Computed values

[DFT-PBEsol] monoclinic Ba₁₀SbP₇ (C2): atomic volume = 32.3 Å³ per atom
[MEAM (force field)] tetragonal Mn₃FeNi₂ (P4/mmm), +3% biaxial strain in the (110) plane: atomic volume = 12.2 Å³ per atom